Simulation summary

LaYO3 [P-3m1, #164], ε_biax = +3.6% in the (0001) plane | DFT (LDA) | calculated band-gap energy 3.3 eV
La2YLuO6 [Pm, #6] | DFT (r2SCAN) (remark: doubtful: it includes the strain energy of another functional's geometry) | E_form -3.8 eV atom⁻¹
Sc2Ga2Al3N7 [Cm], -2.4% biaxial strain in the (001) plane | PET-OMAD-S+D3(BJ) (machine-learned potential) | strain energy 18.14 meV per atom | ⟨σ_∥⟩ (tension positive) -13.57 GPa
LaMn2Ge2 [I4/mmm] | DFT (PBE) | volume per atom 18 Å³ per atom
L10 NiFe, ε_biax = -1.5% in the (100) plane | DFT (PBEsol) (remark: without LO-TO splitting) | maximum zone-center phonon frequency (no LO-TO splitting) 316 1/cm
In2O3 [C2/m, #12], (100) plane strained biaxially by +2%, remaining dimensions unchanged | DFT (PBEsol) | strain energy 9.802 meV per atom | ⟨σ_∥⟩ (tension positive) 6.021 GPa
Ti3Nb3Al2C4 [P-3m1, #164], ε_biax = +2% in the (0001) plane | MACE-MPA-0 (machine-learned potential) | volume per atom 13 Å³ per atom
HfTiZr2O8 [P-42m, #111], -1.5% [001] uniaxial strain | DFT (PBE) | volume per atom 11 Å³ per atom